Task: estimate the DFT-r2SCAN result for Ba on Hf's site in amorphous HfSiO4 (mean over sites) (remark: the same calculation in HSE06 failed its lab check; a learned potential made the glass).
Answer: transition level above valence band (0/-1) 1.26 eV, transition level above valence band (-1/-2) 0.79 eV and transition level above valence band (0/-2) 1.03 eV